Simulation summary

reaction HI* → H* + I* on Rh(111) precovered with 1.9 (EtCp) per nm², 1.57 nm² cell
functional: harmonic transition-state theory on rev-vdW-DF2
remark: this method missed its lab check on clean surfaces' barriers; any barrier to entering the layer is left out; the saddle is mainly another motion than the bond's breaking
log10 of the reaction probability per collision from the gas (300 °C, if the layer doesn't block it): 0.0